Computed values

We ran r2SCAN+rVV10 on the etch step (*Si)2(*SiF)SiF → the surface without it + SiF2(g) (SiF2 leaving, with its neighbour's F; doped with As; As in place of a subsurface Si, two bonds from the site) on Si(100)-(2×1), with one F on each dimer atom (1.18 nm² cell) (remark: a state is metallic, and so sensitive to the k-mesh; for the first to leave a perfect terrace; for very heavy doping, and the dopant's effect is uncertain by about 0.1 eV) and found that its ΔZPE of reaction to the separated products is -0.14 eV.